With PET-OMat-S (machine-learned potential), we obtain for CsNpAgS3 in Cmcm (+1.2% biaxial strain in the (001) plane) an E_strain of 1.607 meV/atom and a mean biaxial stress (tension positive) of 0.740 GPa.
With MEAM (force field), we obtain for PdCu4 in P42/m (+1.2% biaxial strain in the (001) plane) an E_strain of 1.300 meV/atom and a mean biaxial stress (tension positive) of 1.376 GPa.
Calculations on Sn6Ge5Si5 in P3m1 (+2% biaxial strain in the (0001) plane, other dimensions held) with PET-OMat-S+D3(BJ) (machine-learned potential) yield an E_strain of 7.488 meV/atom and a mean biaxial stress (tension positive) of 2.182 GPa.
Calculations on Fe4TiSi3 in P4/mmm (-1% biaxial strain in the (001) plane) with MACE-MPA-0 (machine-learned potential) yield an E_strain of 3.203 meV/atom and a mean biaxial stress (tension positive) of -4.779 GPa.
With PET-OMAD-S (machine-learned potential), we obtain for AlBPSb in Pm (-1% biaxial strain in the (001) plane) an E_strain of 1.988 meV/atom and a mean biaxial stress (tension positive) of -1.636 GPa.
Calculations on Zn₄HgS₃Se₂ in Imm2 (-1.2% biaxial strain in the (100) plane) with Stillinger-Weber (force field) yield an E_strain of 2.425 meV/atom and a mean biaxial stress (tension positive) of -1.477 GPa.
With rigid-ion Morse (force field), we obtain for beta-Mg₂SiO₄ (+1.2% biaxial strain in the (001) plane) an E_strain of 2.655 meV/atom and a mean biaxial stress (tension positive) of 3.508 GPa.
With DFT-PBEsol, we obtain for NaSrSb in P63/mmc (+1% uniaxial strain along [1-100], other dimensions held) an E_strain of 0.412 meV/atom and a uniaxial stress (tension positive) of 0.459 GPa.
Calculations on Au₄Zr in I4/m (+2% biaxial strain in the (001) plane) with EAM (force field) yield an E_strain of 0.498 meV/atom and a mean biaxial stress (tension positive) of 0.126 GPa.
With PET-OMat-S (machine-learned potential), we obtain for stannite ZnCu₂SiS₄ (-1.6% biaxial strain in the (110) plane) an E_strain of 4.346 meV/atom and a mean biaxial stress (tension positive) of -2.411 GPa.
With DFT-r2SCAN, we obtain for SnCdPb₂Te₄ in R3m (-1.5% uniaxial strain along [0001], other dimensions held) an E_strain of 1.611 meV/atom and a uniaxial stress (tension positive) of -0.988 GPa.
Calculations on MnCo3 in P63/mmc (+2% biaxial strain in the (0001) plane) with DFT-r2SCAN (remark: doubtful) yield an E_strain of 11.55 meV/atom and a mean biaxial stress (tension positive) of 7.833 GPa.
Calculations on Pt9AuSn2 in P4/mmm (+3% biaxial strain in the (001) plane) with PET-OMat-S (machine-learned potential) yield an E_strain of 10.08 meV/atom and a mean biaxial stress (tension positive) of 3.085 GPa.
Calculations on Rh₃Cr in Pm3̄m (+2% biaxial strain in the (001) plane) with DFT-r2SCAN (remark: doubtful) yield an E_strain of 11.76 meV/atom and a mean biaxial stress (tension positive) of 6.620 GPa.
Calculations on B₆PBi₃Sb₂ in P3m1 (+1.6% uniaxial strain along [1-100]) with vdW-DF2 yield an E_strain of 2.089 meV/atom and a uniaxial stress (tension positive) of 2.149 GPa.
Calculations on AuAg2Sn4 in C2/m (+3% biaxial strain in the (001) plane) with PET-OMat-S (machine-learned potential) yield an E_strain of 6.789 meV/atom and a mean biaxial stress (tension positive) of 1.445 GPa.
Calculations on Zn₄CdO₅ in Immm (+4.5% uniaxial strain along [010], other dimensions held) with DFT-r2SCAN yield an E_strain of 13.35 meV/atom and a uniaxial stress (tension positive) of 8.306 GPa.
With MACE-MPA-0 (machine-learned potential), we obtain for InPt₂U in I4/mmm (+1% biaxial strain in the (001) plane) an E_strain of 2.059 meV/atom and a mean biaxial stress (tension positive) of 1.646 GPa.
Calculations on Sc₃As₂Se in P3̄m1 (+1.5% uniaxial strain along [11-20], other dimensions held) with PET-OMat-S (machine-learned potential) yield an E_strain of 2.036 meV/atom and a uniaxial stress (tension positive) of 2.088 GPa.
Calculations on HgB₂GeO₆ in R3̄ (-1.5% biaxial strain in the (11-20) plane) with PET-OMAD-S (machine-learned potential) yield an E_strain of 3.470 meV/atom and a mean biaxial stress (tension positive) of -3.831 GPa.
With EAM (force field), we obtain for Mo₄W₅ in I4/mmm (+4.5% uniaxial strain along [110], other dimensions held) an E_strain of 44.65 meV/atom and a uniaxial stress (tension positive) of 19.28 GPa.
With DFT-PBEsol, we obtain for NbCs₃O₄ in Imm2 (+1.5% biaxial strain in the (001) plane, other dimensions held) an E_strain of 1.225 meV/atom and a mean biaxial stress (tension positive) of 0.677 GPa.
With SevenNet-l3i5 (machine-learned potential), we obtain for Al₂Fe₃Si in P3̄m1 (+1% biaxial strain in the (0001) plane) an E_strain of 3.300 meV/atom and a mean biaxial stress (tension positive) of 4.678 GPa.
With vdW-DF-C09, we obtain for HgZnSSe in P3m1 (-1.5% biaxial strain in the (10-10) plane) an E_strain of 2.371 meV/atom and a mean biaxial stress (tension positive) of -1.134 GPa.